* tetragonal TaMo4C (P4/nmm, no. 129): r2SCAN mass density 11.20 g/cm3, formation energy with respect to competing phases 3 meV atom⁻¹, cohesion energy 6.58 eV atom⁻¹, electronic density of states at the Fermi level N(EF) 0.57 per eV per atom
* orthorhombic Li5CaF7 (Cmcm, no. 63): r2SCAN mass density 2.89 g/cm3, formation energy with respect to competing phases 48 meV atom⁻¹, cohesion energy 4.61 eV atom⁻¹
* LaCu2O4 (C2/c): r2SCAN+U mass density 6.49 g/cm3, formation energy with respect to competing phases -21 meV atom⁻¹
* triclinic SrCeEuYBi2Au2O12 (P1, no. 1): r2SCAN mass density 8.32 g/cm3, formation energy with respect to competing phases 69 meV atom⁻¹, cohesion energy 5.01 eV atom⁻¹
* tetragonal GeIr2O7 (P42/mnm, no. 136): r2SCAN+rVV10 mass density 8.96 g/cm3, formation energy with respect to competing phases 58 meV atom⁻¹, cohesion energy 5.03 eV atom⁻¹, electronic density of states at the Fermi level N(EF) 0.31 per eV per atom
* hexagonal AgZn5C3 (P6mm, no. 183): r2SCAN mass density 5.96 g/cm3, formation energy with respect to competing phases 139 meV atom⁻¹, cohesion energy 3.56 eV atom⁻¹, electronic density of states at the Fermi level N(EF) 0.19 per eV per atom
* tetragonal MgScN (P4/nmm, no. 129): r2SCAN+rVV10 mass density 3.17 g/cm3, formation energy with respect to competing phases 139 meV atom⁻¹, cohesion energy 4.97 eV atom⁻¹, electronic density of states at the Fermi level N(EF) 0.15 per eV per atom
* orthorhombic BaTiO (Cmcm, no. 63): r2SCAN mass density 4.28 g/cm3, cohesion energy 5.05 eV atom⁻¹, electronic density of states at the Fermi level N(EF) 0.32 per eV per atom
* trigonal Al5RuO9 (P321, no. 150): r2SCAN mass density 4.76 g/cm3, formation energy with respect to competing phases 52 meV atom⁻¹, cohesion energy 6.21 eV atom⁻¹
* CrSiTe3 (R-3): r2SCAN+rVV10 mass density 5.51 g/cm3, formation energy with respect to competing phases -51 meV atom⁻¹, cohesion energy 3.54 eV atom⁻¹ [measured: density 5.621 g/cm³ (hexagonal, calculated from X-ray cell)]
* ZnHfN (Pc), no spin: r2SCAN mass density 11.13 g/cm3, cohesion energy 5.41 eV atom⁻¹, electronic density of states at the Fermi level N(EF) 0.258 per eV per atom
* Pt2ScInTe5 (P3m1): r2SCAN+rVV10 mass density 8.09 g/cm3, formation energy with respect to competing phases 89 meV atom⁻¹, cohesion energy 4.16 eV atom⁻¹, electronic density of states at the Fermi level N(EF) 0.35 per eV per atom
* tetragonal Fe6NiRh4Ga (I-4m2, no. 119): r2SCAN mass density 9.45 g/cm3, formation energy with respect to competing phases 26 meV atom⁻¹, cohesion energy 5.04 eV atom⁻¹, electronic density of states at the Fermi level N(EF) 0.47 per eV per atom
* monoclinic V2Au3P3 (C2/m, no. 12): r2SCAN+rVV10 mass density 10.82 g/cm3, formation energy with respect to competing phases 74 meV atom⁻¹, cohesion energy 4.42 eV atom⁻¹, electronic density of states at the Fermi level N(EF) 0.24 per eV per atom
* monoclinic Cr2GeTe3 (P21/m, no. 11): r2SCAN+rVV10 mass density 6.16 g/cm3, formation energy with respect to competing phases 32 meV atom⁻¹, cohesion energy 3.52 eV atom⁻¹, electronic density of states at the Fermi level N(EF) 0.25 per eV per atom
* GeSbSe4 (C2/m): r2SCAN+rVV10 mass density 4.99 g/cm3, formation energy with respect to competing phases 42 meV atom⁻¹, cohesion energy 3.17 eV atom⁻¹, electronic density of states at the Fermi level N(EF) 0.04 per eV per atom